Computed values

A Ga atom (bonded to 4 O at 1.82 to 1.91 Å) in a-InGaZnO4 obtained at a quenching rate of 3 K ps⁻¹ (quenched, defect-free, sample ID 1) was studied in r²SCAN with semicore states (remark: such values missed their lab check; a learned potential made the glass), where its nuclear quadrupole coupling constant C_Q of ⁷¹Ga equals 24.5 MHz. A Ga atom (bonded to 5 O; 3.78 Å from the defect) at an O vacancy holding two H (charge +2; as one H on metal and a hydroxyl; the missing O was bonded to 4 Ga; nearest metals Ga at 1.8 Å, Ga at 2.0 Å, Ga at 2.2 Å, Ga at 2.2 Å and Ga at 3.3 Å) in indium gallium oxide (amorphous, 1 In per 2 Ga) was studied in LAK on r²SCAN geometries (remark: such values missed their lab check; a learned potential made the glass), where its nuclear quadrupole coupling constant C_Q of ⁷¹Ga equals -13.2 MHz. Within r²SCAN with semicore states, a Ga atom (bonded to 4 O at 1.82 to 1.88 Å) (the lower in coupling of 2 such) in amorphous In-Ga oxide (In:Ga = 1:1) (defect-free, quenched sample 3) (remark: such values missed their lab check; a learned potential made the glass) is found to have a nuclear quadrupole coupling constant C_Q of ⁷¹Ga of -10.3 MHz. Within r²SCAN with semicore states, a Ga atom (bonded to 4 O at 1.82 to 1.90 Å) (the higher in coupling of 2 such) in Ga2O3 (amorphous) (quenched, defect-free, sample ID 1) (remark: such values missed their lab check; a learned potential made the glass) is found to have a nuclear quadrupole coupling constant C_Q of ⁷¹Ga of 18.6 MHz. A Ga atom (bonded to 4 O; to 5 O without the defect; 2.37 Å from the defect) at an O vacancy holding one H (charge +1; as H on metal; the missing O was bonded to 1 In, 2 Ga and 1 Zn; nearest metals Zn at 1.9 Å, In at 2.0 Å, Ga at 2.4 Å, Ga at 2.9 Å and Ga at 3.2 Å) in amorphous In-Ga-Zn oxide (In:Ga:Zn = 1:2:1) was studied in DFT-r2SCAN (remark: such values missed their lab check; a learned potential made the glass; includes a lasting rearrangement of the glass), where its nuclear quadrupole coupling constant C_Q of ⁷¹Ga equals 23.8 MHz and its quadrupolar asymmetry parameter ηQ equals 0.44. A Ga atom (bonded to 4 O; 3.89 Å from the defect) at interstitial H (charge -1; as H on metal; nearest metals Ga at 1.7 Å, Ga at 2.0 Å, Ga at 2.5 Å, Zn at 2.9 Å and Ga at 3.1 Å) in gallium zinc oxide (amorphous, 5 Ga per 1 Zn) was studied in DFT-r2SCAN (remark: such values missed their lab check; a learned potential made the glass; usually not the lowest form at this charge), where its nuclear quadrupole coupling constant C_Q of ⁷¹Ga equals -20.8 MHz and its quadrupolar asymmetry parameter ηQ equals 0.43. A Ga atom (bonded to 4 O at 1.82 to 1.86 Å) (the 2nd highest in coupling of 3 such) in a-In–Ga–Zn–O with cation ratio In:Ga:Zn = 1:3:2 (quenched, defect-free, sample ID 7) was studied in DFT-r2SCAN (remark: such values missed their lab check; a learned potential made the glass), where its nuclear quadrupole coupling constant C_Q of ⁷¹Ga equals -12.7 MHz and its quadrupolar asymmetry parameter ηQ equals 0.21. A Ga atom (bonded to 5 O at 1.87 to 2.03 Å) in a-In–Ga–Zn–O with cation ratio In:Ga:Zn = 2:1:1 (quenched, defect-free, sample ID 4) was studied in LAK on r²SCAN geometries (remark: such values missed their lab check; a learned potential made the glass), where its nuclear quadrupole coupling constant C_Q of ⁷¹Ga equals -6.1 MHz. A Ga atom (bonded to 5 O at 1.84 to 2.05 Å) in a-In–Ga–Zn–O with cation ratio In:Ga:Zn = 2:2:1 (quenched, defect-free, sample ID 1) was studied in HSE06 on r²SCAN geometries (remark: such values missed their lab check; a learned potential made the glass), where its nuclear quadrupole coupling constant C_Q of ⁷¹Ga equals -29.6 MHz.